Simulation summary

β-gallium(II) sulfide (#194) | SevenNet-0+D3(BJ) (machine-learned potential) | lowest zone-centre optic mode frequency (negative when imaginary) 26.16 cm^-1